Calculated properties

[DFT (LDA)] MoSi2C3 (Imm2), -0.75% [100] uniaxial strain: electronic DOS in a window of about ±0.2 eV centered on the Fermi energy = 0.446 states/eV per atom
[DFT-r2SCAN] LiMnVF6 (P42nm), -2.25% biaxial strain in the (110) plane, other dimensions held: electronic DOS in a window of about ±0.4 eV centered on the Fermi energy = 0.380 states/eV per atom, spin polarization P close to the Fermi level = 100 %, largest local spin magnetic moment μ_spin = 4.553 μ_B, E(ε) − E(0) = 9.051 meV per atom, mean in-plane stress σ∥ (positive = tensile) = -5.265 GPa
[r2SCAN+rVV10] MoHfN2 (P-6m2): electronic DOS in a window of about ±0.2 eV centered on the Fermi energy = 0.245 states/eV per atom, ⟨vF⟩ = 2.319 10⁵ m/s
[PBE+D3(BJ)] Sr3SiSe (P3m1), at a pressure of 4 GPa: electron effective mass = 0.26 m_0
[HSE06@PBE] GaIn3Se3S (P3m1), (0001) biaxial strain, ε = +0.75%: calculated Eg^dir = 0.956 eV
[DFT-PBE] BaCaHf2O6 (Pmm2) (remark: doubtful): mh* (harmonic average over directions) = 1.278 m_0
[PET-OMAD-S (machine-learned potential)] ordered Si0.5Ge0.25Sn0.25 (P3m1), (0001) biaxial strain, ε = -1.5%: frequency of the lowest Γ-point optical mode (negative values denote imaginary frequencies) = 54.08 cm-1
[r2SCAN+rVV10] hexagonal close-packed Ni (remark: doubtful): ⟨vF⟩ = 2.719 10⁵ m/s
[PBE+D3] ZnSiN2 (R-3m): ΘD (elastic) = 739.5 K
[DFT-PBEsol] Pt3Mn (Pm-3m), same cell size and shape as MnCo3 (remark: doubtful): ⟨vF⟩ = 4.179 10⁵ m/s
[WC] PdAuTa6 (Pm-3): electronic DOS in a window of about ±0.2 eV centered on the Fermi energy = 1.199 states/eV per atom
[MACE-MPA-0 (machine-learned potential)] SnInAgAu2 (P-6m2): elastic stiffness constant C44 = 18.40 GPa
[HSE06@PBE] ZnCd2Cl6 (C2/m), (010) biaxial strain, ε = +0.8%: calculated Eg^dir = 5.038 eV
[DFT-PBE] Zr2SrBaO6 (Fm-3m): electron effective mass = 0.49 m_0
[DFT-PBEsol] HfTaSe4, sheet, +2% uniaxial strain in its plane, at right angles to a shortest lattice vector: electronic DOS in a window of about ±0.2 eV centered on the Fermi energy = 0.380 states/eV per atom
[DFT-PBEsol] δ-WN (P-6m2), +0.5% [1-100] uniaxial strain: frequency of the lowest Γ-point optical mode (negative values denote imaginary frequencies) = 477.6 cm-1